At the r²SCAN level, SnAl2Ca6 (space group Immm) shows a ρλ along the worst axis of 149 ×10⁻¹⁶ Ω m².
According to r²SCAN, La3CuO (space group Cmcm) has a ρλ along the worst axis of 44.8 ×10⁻¹⁶ Ω m².
According to r²SCAN, CoZr3P2 (space group P2_1/m) has a ρλ along the worst axis of 54.2 ×10⁻¹⁶ Ω m².
According to r²SCAN, Y3Al2 (space group P42/mnm) has a ρλ along the worst axis of 67.5 ×10⁻¹⁶ Ω m².
At the r²SCAN level, AuSr2Ba3 (space group Immm) shows a ρλ along the worst axis of 54.7 ×10⁻¹⁶ Ω m².
At the r²SCAN level, RhY3N (space group Cmcm) shows a ρλ along the worst axis of 255 ×10⁻¹⁶ Ω m².
According to r²SCAN, TaLaN3 (space group C2/m) has a ρλ along the worst axis of 213 ×10⁻¹⁶ Ω m².
According to r2SCAN+rVV10, ZrBaP (space group P4/nmm) has a ρλ along the worst axis of 54.0 ×10⁻¹⁶ Ω m².
According to r²SCAN, Au2PtY8 (space group C2/m) has a ρλ along the worst axis of 59.5 ×10⁻¹⁶ Ω m².
According to r²SCAN, La4FeZn3 (space group P4/mmm) has a ρλ along the worst axis of 32.9 ×10⁻¹⁶ Ω m² and a spin polarization of the current of 12 %.
At the r²SCAN level, VCaOS2 (space group C2/m) shows a ρλ along the worst axis of 168 ×10⁻¹⁶ Ω m².
According to r²SCAN, LaCePd6 (space group P4/mmm) has a ρλ along the worst axis of 28.3 ×10⁻¹⁶ Ω m².
According to r²SCAN, ordered Ba0.75Sr0.25 (space group Cmcm) has a ρλ along the worst axis of 93.4 ×10⁻¹⁶ Ω m² and a spin polarization of the current of 1 %.
According to r2SCAN+rVV10, PtBa2Li (space group R3m) has a ρλ along the worst axis of 285 ×10⁻¹⁶ Ω m².
At the r2SCAN+rVV10 level, Ba2Cu2Si (space group R-3m) shows a ρλ along the worst axis of 80.8 ×10⁻¹⁶ Ω m².
At the r²SCAN level, La5Ge6 (space group Cmmm) shows a ρλ along the worst axis of 82.5 ×10⁻¹⁶ Ω m².